Crystal, Space group, Method, Result
Zr4As3, I-43d, r2SCAN meta-GGA, elastic constant C11 276 GPa; elastic constant C12 65.1 GPa; elastic constant C44 46.5 GPa
Na6SbO5I, F-43m, r2SCAN shifted to the HSE06 gap, direct optical absorption onset E_onset at 10 μm⁻¹ 4.14 eV; coefficient of direct absorption for 589 nm light 0.00 per μm; ideal solar cell efficiency for a 0.5 μm thick absorber with direct absorption only 4.5 %